α-Ti [P63/mmc], +2.4% biaxial strain in the (0001) plane | r²SCAN | density of states N(E) averaged over approximately E_F ± 0.2 eV 0.848 states/eV per atom | average Fermi velocity 3.356 10⁵ m/s
TaSiC2 [P63mc] | r²SCAN | density of states N(E) averaged over approximately E_F ± 0.2 eV 0.362 states/eV per atom
KCu4As2 [R-3m], +3% biaxial strain in the (0001) plane | PBEsol | density of states N(E) averaged over approximately E_F ± 0.2 eV 0.331 states/eV per atom
hexagonal Mo1 Se4 V1 [P-6m2, #187], constrained to the TaMoSe4 lattice | rev-vdW-DF2 | density of states N(E) averaged over approximately E_F ± 0.2 eV 0.242 states/eV per atom | spin polarization near the Fermi level -39.74 % | largest on-site spin moment 0.894 μB
rhombohedral N4 Ta3 Zr1 [R-3m, #166], at 2 gigapascals | SCAN | density of states N(E) averaged over approximately E_F ± 0.2 eV 0.397 states/eV per atom
trigonal Bi1 S2 Se2 Ta1 [P3m1, #156], at 3 gigapascals | r2SCAN+rVV10 | density of states N(E) averaged over approximately E_F ± 0.2 eV 0.654 states/eV per atom
ordered ZrSSe0.5Te0.5, two-dimensional crystal, constrained to the Mo2S2SeTe lattice | r²SCAN | density of states N(E) averaged over approximately E_F ± 0.2 eV 0.709 states/eV per atom
trigonal As1 Br1 Cu2 [P3m1, #156] | PBE | density of states N(E) averaged over approximately E_F ± 0.2 eV 0.383 states/eV per atom | average Fermi velocity 4.771 10⁵ m/s